Calculated properties

Task: estimate the r2SCAN result for CrAu4Mg3 intermetallic in I4/mmm (remark: not the ground state).
Answer: density of states within about 0.2 eV of the Fermi energy 0.356 states/eV per atom, electron spin polarization in an energy window around E_F 13.68 % and largest atomic spin magnetic moment 3.908 μ_B